First-principles data

B2GP-PLYP-D3(BJ)//ωB97X-D3(BJ) predicts that the gas-phase ion-pair formation e⁻ + SiMe2(OEt)2 → SiMe2(OEt)⁺ + OEt⁻ + e⁻ (remark: not checked against measurements) has a 0 K thermochemical threshold energy of 9.39 eV. r²SCAN-D4//ωB97X-D3(BJ) predicts that the gas-phase dissociative electron attachment e⁻ + Hf(OiPr)3 → Hf(OiPr)2⁻ + OiPr (remark: not checked against measurements) has a 0 K thermochemical threshold energy of 4.79 eV. ωB97M-V//ωB97X-D3(BJ) gives dissociative electron ionisation of an isolated FeH(CO)2 molecule into FeH(CO)⁺, neutral CO and 2 outgoing electrons (remark: not checked against measurements; a ground state's spin is unsure) a 0 K thermochemical threshold energy of 8.31 eV. PBE0-D3(BJ)//ωB97X-D3(BJ) predicts that the formation of the FeCl⁺/Cl⁻ ion pair in electron collisions with free FeCl2 molecules (remark: not checked against measurements) has a 0 K thermochemical threshold energy of 9.09 eV.